Simulation summary

Calculations on RbCaF$_3$(100) deposited on KHgF$_3$(100), fit 2 with r²SCAN+rVV10 with HSE06 band edges yield a VBO (RbCaF$_3$ − KHgF$_3$) of -2.44 eV and a CBO (RbCaF$_3$ − KHgF$_3$) of 4.11 eV. Calculations on RuSb$_2$(101) deposited on SnO$_2$(100), fit 2 with r²SCAN+rVV10 with HSE06 band edges yield a VBO (RuSb$_2$ − SnO$_2$) of 3.41 eV and a CBO (RuSb$_2$ − SnO$_2$) of 1.08 eV. Calculations on CaO$_2$(001) deposited on Cu$_2$ZnSnS$_4$(001) with r²SCAN+rVV10 with HSE06 band edges yield a VBO (CaO$_2$ − Cu$_2$ZnSnS$_4$) of -1.90 eV and a CBO (CaO$_2$ − Cu$_2$ZnSnS$_4$) of 1.88 eV. With a learned potential, on a structure that it relaxed and DFT didn't, we obtain for Mg$_3$BaGe$_2$ (C2/m) (partner: Al(111)) a W$_{ad}$ on Al(111) (MLIP energies and geometry, not DFT-relaxed) of 1.40 J/m2. Calculations on Sc$_2$O$_2$S(0001) covered by CuAl(11-2) with r²SCAN+rVV10 yield a minimum atom–atom distance between film and substrate of 1.82 Å and an interfacial dipole shift of 1.12 eV. With r²SCAN+rVV10 with HSE06 band edges, we obtain for a TiSi$_2$(010) (Cmcm) contact to CdCN$_2$(01-12) (remark: this method failed a lab check: a barrier's change between two metals on one substrate) a Schottky barrier to the conduction band of 0.751 eV and a Schottky barrier to the valence band of 2.85 eV. Calculations on Rh$_3$Y$_7$ (P6$_3$mc) with DFT-r2SCAN yield a density ρ of 5.94 g/cm3, a decomposition energy (negative if stable) of 6 meV atom⁻¹, a cohesion energy of 5.12 eV/atom and a Fermi-level density of states of 0.62 per eV per atom. Calculations on Fm-3m Yb(111) on Fm-3m Rb2Se(111) with r²SCAN+rVV10 (remark: this method failed a lab check: work of separation) yield a separation work of 0.295 J/m2.